Simulation summary

[r²SCAN] CaF2 (space group Fm-3m, no. 225), point defect Hf_Ca, 1 in 8 (remark: doubtful: two programs disagree under PBEsol): largest local magnetic moment (spin contribution) = 0.989 μ_B
[r2SCAN+SOC] Mg6MnO8 (space group Fm-3m): largest local magnetic moment (spin contribution) = 2.841 μ_B, largest single-atom μ_orb (magnitude) = 0.014 μ_B